Simulation summary

- Ca$_{2}$Pt$_{2}$In (#15), (100) surface, t$_{film}$ = 4.8 Å: hybrid DFT (HSE06) (remark: doubtful: it includes the strain energy of another functional's geometry) surface energy 0.96 J/m²